Calculated properties

RPBE//rev-vdW-DF2 run on adsorbed COOH on Mo(321) with preadsorbed I at 5.4 atoms/nm², supercell area of 1.11 nm² (remark: the same calculation in rev-vdW-DF2 missed its lab check on clean surfaces) finished: formation energy (against H2O(g), CH4(g) and H2(g)) = 2.60 eV, change in adsorption energy from the clean surface (positive if weaker) = 1.38 eV
HISS run on hydrogen interstitial (H_i) in amorphous Sn-Zn oxide with Sn:Zn = 1:2, site-averaged, EF at the CBM, relative to ½H2 (remark: a learned potential made the glass; not checked against measurements; some of its traps are shallow in r2SCAN, and may ionise in a larger cell) finished: formation energy (charge -1) = 0.03 eV, formation energy (charge -1, counting only the hydride at -1) = 0.64 eV
HISS run on near-interface O interstitial at Al2O3 on GaN(0001), 3.8 Å into the amorphous Al2O3 from interface 1, the Ga face, (0001), of GaN against Al2O3, bonded to 2 Al + 1 O at charge 0, bonded to 3 Al at charge -2, Fermi level at the VBM of GaN, against O2 molecules (remark: one site in one model; not checked against measurements) finished: formation energy (charge 0) = 0.62 eV, formation energy (charge -1) = 2.38 eV, formation energy (charge -2) = 3.19 eV
optB88-vdW//rev-vdW-DF2 run on Al/Ru-terminated RuAl(110) with adsorbed CHCCCC (remark: the same calculation in rev-vdW-DF2 missed its lab check) finished: formation energy (against CH4(g) and H2(g)) = 7.33 eV